Compound	Symmetry	Functional	Formation energy [eV per atom]
Mg6TlGaN	F-43m	HSE06	-0.23